Computed values

* La₂Ir₂Ni [C2/m]: optB88-vdW mean density of states in a window of roughly ±0.4 eV centred on E_F 0.666 states/eV per atom